Computed values

Task: estimate the PBE+D3 result for a 2D sheet of SnPbI₆ in R3 (1-layer).
Answer: cleavage energy 0.2 J/m2

Q: What does GGA-PBEsol give for a (110)-oriented Al₄CuAu surface in Cmme (4.4 Å thick film) (remark: doubtful)?
A: The total density of states (TDOS) at E_F is 0.759 states/eV per atom.